Computed values

At the MACE-MPA-0 (machine-learned potential) level, Ni7Hg (Fm-3m) shows a volume of 12.1 Å³/atom.